Ba3Zn11 (space group Immm) / HSE06 / N(E) within ~0.4 eV of EF: 0.411 states/eV per atom